First-principles data

Ti2CrPt2CuAl2 in P-4m2 was studied in r2SCAN meta-GGA, where its average net Bader charge per Ti atom equals 1.43 e, its average net Bader charge per Cr atom equals -0.19 e, its average net Bader charge per Pt atom equals -2.77 e, its average net Bader charge per Cu atom equals -0.62 e and its average net Bader charge per Al atom equals 1.75 e.
MoF5 in C2/m was studied in r2SCAN+U+rVV10, where its average net Bader charge per Mo atom equals 2.99 e and its average net Bader charge per F atom equals -0.60 e.
ScTaAl2 in Pmmm was studied in r2SCAN meta-GGA, where its average net Bader charge per Sc atom equals 1.23 e, its average net Bader charge per Ta atom equals -0.46 e and its average net Bader charge per Al atom equals -0.39 e.
Y6Ag5In in Cmmm was studied in r2SCAN meta-GGA, where its average net Bader charge per Y atom equals 1.58 e, its average net Bader charge per Ag atom equals -1.58 e and its average net Bader charge per In atom equals -1.58 e.